First-principles data

formula, symmetry, case, theory, remark, result
LiZnPO₄, "I4̄, No. 82", +1% uniaxial strain along [001], PET-OMat-S (machine-learned potential), -, total energy per atom referenced to zero strain 0.137 meV atom⁻¹; uniaxial stress (tension positive) 0.379 GPa
delta2-MoN, -, +0.75% biaxial strain in the (0001) plane, PET-OMat-S (machine-learned potential), -, total energy per atom referenced to zero strain 2.040 meV atom⁻¹; mean biaxial stress (tension positive) 4.291 GPa
BiSbSTe₂, -, "nanosheet, +4.5% biaxial strain in its plane", DFT-PBEsol, -, total energy per atom referenced to zero strain 29.52 meV atom⁻¹; mean normal membrane stress (tension positive) 3.222 N/m
ordered Sn₀.₁Si₀.₄Ge₀.₅, "Cm, No. 8", -0.75% uniaxial strain along [010], GFN1-xTB (tight binding), -, total energy per atom referenced to zero strain 0.429 meV atom⁻¹; uniaxial stress (tension positive) -0.752 GPa
CoNi₅Al₆, "P2/m, No. 10", -2.4% biaxial strain in the (001) plane, EAM (force field), -, total energy per atom referenced to zero strain 10.60 meV atom⁻¹; mean biaxial stress (tension positive) -6.121 GPa
LaLuO3, P3m1, +6.75% shear strain between [0001] and [1-100], DFT-PBE, -, total energy per atom referenced to zero strain 11.68 meV atom⁻¹; shearing stress 3.563 GPa
β-HfMo₂O₈, -, -1% biaxial strain in the (001) plane, SevenNet-0 (machine-learned potential), -, total energy per atom referenced to zero strain 1.435 meV atom⁻¹; mean biaxial stress (tension positive) -1.742 GPa
ordered Mo₀.₅W₀.₅O₃, "P4mm, No. 99", "-3.6% uniaxial strain along [110], other dimensions held", DFT-PBE, -, total energy per atom referenced to zero strain 29.42 meV atom⁻¹; uniaxial stress (tension positive) -18.53 GPa
Pt, Fm-3m, "+1.6% biaxial strain in the (001) plane, other dimensions held", GFN1-xTB (tight binding), -, total energy per atom referenced to zero strain 11.12 meV atom⁻¹; mean biaxial stress (tension positive) 5.718 GPa
In₃AlN₃Sb, "Pmm2, No. 25", +1.2% shear strain between [100] and [001], PET-OMat-S (machine-learned potential), -, total energy per atom referenced to zero strain 0.476 meV atom⁻¹; shearing stress 0.609 GPa
MgZnGe2O6, R3, "+4.5% biaxial strain in the (0001) plane, other dimensions held", SevenNet-0 (machine-learned potential), -, total energy per atom referenced to zero strain 53.40 meV atom⁻¹; mean biaxial stress (tension positive) 16.79 GPa
In₄NAs₃, "Pmm2, No. 25", +2% biaxial strain in the (010) plane, DFT (LDA), doubtful, total energy per atom referenced to zero strain 7.177 meV atom⁻¹